DFT results

Formula & Space group & System & Method & Workfunction [eV] \\
\hline
Zr$_{5}$Pb$_{3}$Si(0001) surface & #193 & - & r2SCAN & 3.48 \\
Y$_{2}$Ni$_{2}$Ga(112) surface & #71 & no spin & r2SCAN & 3.50 \\